wurtzite gallium nitride [P6₃mc], substitutional silver impurity at the gallium site (Ag_Ga), charge -1, spin 1/2, about C3v symmetry, nucleus: Ga with 4 N at 1.88 to 1.96 Å, 3.87 Å from the atom with the most spin, mean of 6 alike
functional: PBEsol on HSE06 geometries
remark: the isotropic part lacks core polarization
isotropic ⁶⁹Ga hyperfine coupling a: -7.71 MHz
axial ⁶⁹Ga hyperfine coupling b (A∥ = a + 2b): 0.31 MHz